First-principles data

hydroxylated monoclinic HfO2(-111), with 2.3 terminal OH and 2.3 bridging OH per nm², C atom (in C2F3O2; bonded to 3 F and C) of reacted CF3COOH (split into C2F3O2 (on Hf) and H (on O)), coverage 0.76 per nm² by r²SCAN ΔSCF on r²SCAN+rVV10 geometries (remark: its lab check passed, but had no case like this; other products may be lower) => binding energy Eb of the carbon 1s level with respect to the vacuum level of the surface without adsorbates (calibrated to one measured line) 297.70 eV
Rh adatom on free-standing 1H-MoSe2 monolayer with a Mo monovacancy by HSE06+rVV10 on r²SCAN+rVV10 geometries (remark: the same calculation in r2SCAN+rVV10 missed its lab check) => Eb at the lowest-energy site, relative to the free atom (positive = bound) 8.93 eV, transition-state energy for penetration relative to the free atom -4.31 eV, energy relative to an adatom on the pristine sheet at its deepest site -6.51 eV, saddle-point energy for permeation through the sheet, relative to an adatom on the pristine sheet -1.89 eV
gaseous CF3SH, name: trifluoromethanethiol by PBE0-D3(BJ)//ωB97X-D3(BJ) => VIE 10.83 eV, adiabatic ionization energy 10.50 eV
amorphous SiO2 with 4.1 OH per nm², reaction [C2H3O2]* + HfCp2Cl2 → Cl* + [C2H3O2]Hf(C5H5)2Cl (HfCp2Cl2 = dichlorobis(cyclopentadienyl)hafnium) at a full inhibitor layer of acetic acid (bound by AcOH + OH* → C2H3O2* + H2O; 3.4 per nm²), 1.45 nm² cell by r²SCAN+rVV10 (remark: not checked against measurements; a spectator ligand has slipped on or left its metal; from a constrained structure, not a true saddle; one patch of a glass that a learned potential made; the slab has a lower form) => ΔETS (vs. separated reactants) 1.37 eV, activation energy Ea referenced to the adsorbed state 2.30 eV
Hf2Si (dihafnium silicide) (space group I4/mcm, no. 140) by DFT (PBEsol) (remark: not checked against measurements) => ballistic conductance per unit area across the (001) plane 0.551 ×10¹⁵ S/m², ballistic conductance per unit area across the (100) plane 0.299 ×10¹⁵ S/m², ballistic conductance per unit area across the (110) plane 0.293 ×10¹⁵ S/m², ballistic conductance per unit area across the (101) plane 0.482 ×10¹⁵ S/m², ballistic conductance per unit area across the (111) plane 0.440 ×10¹⁵ S/m², orientation-averaged ballistic conductance per unit area 0.401 ×10¹⁵ S/m²
the gas-phase ligand exchange TaF5 + SiCl4 → TaClF4 + SiCl3F by transition-state theory with Eckart tunneling on PBE0-D3(BJ)//ωB97X-D3(BJ) (remark: not checked against measurements) => log10 of the bimolecular rate constant in cm³/(molecule·s) at 100 °C (high-pressure limit) -23.1, log10 of the bimolecular rate constant in cm³/(molecule·s) at 200 °C (high-pressure limit) -21.3, log10 of the bimolecular rate constant in cm³/(molecule·s) at 300 °C (high-pressure limit) -20.1, log10 of the bimolecular rate constant in cm³/(molecule·s) at 400 °C (high-pressure limit) -19.2
an extra Sc atom in amorphous Al2O3, mean over cells' lowest sites by r²SCAN+rVV10 on r²SCAN geometries (remark: not checked against measurements; a learned potential made the glass; charge or spin leaves the guest in some cells; an electronic state is unsure) => (+2/+1) CTL above the VBM 3.26 eV
CH4(ads) → CH3(ads) + H(ads) on the Ni(111) surface by optB88-vdW//rev-vdW-DF2 (remark: the same calculation in rev-vdW-DF2 missed its lab check) => barrier height from the adsorbed reactant to the transition state 0.87 eV, apparent activation energy relative to the gas-phase reactant 0.69 eV